First-principles data

free-standing GeO₂(101) thin film (rutile, P42/mnm, 6 cation layers), 2×1 cell, with 2 HF taken up on each face per 46 Å² cell / r2SCAN+rVV10 (remark: not checked against measurements) / mean bond length in cation layer 1 (counted from the surface, mean of both faces): 1.863 Å / mean bond length in cation layer 2 (counted from the surface, mean of both faces): 1.887 Å / mean bond length in cation layer 3 (counted from the surface, mean of both faces): 1.888 Å
freestanding Hf₀.₅Zr₀.₅O₂ membrane with (211) faces and 5 cation layers, derived from the antipolar orthorhombic Pbca polymorph, indexed on a 10.0 × 5.2 × 5.1 Å cell, Hf and Zr in alternate planes, with 4 × (O replaced by 2 F) on each face per 90 Å² cell / r2SCAN+rVV10 (remark: not checked against measurements) / mean bond length in cation layer 1 (counted from the face with the higher vacuum level): 2.119 Å / mean bond length in cation layer 2 (counted from the face with the higher vacuum level): 2.144 Å / mean bond length in cation layer 3 (counted from the face with the higher vacuum level): 2.142 Å / mean bond length in cation layer 4 (counted from the face with the higher vacuum level): 2.143 Å / mean bond length in cation layer 5 (counted from the face with the higher vacuum level): 2.120 Å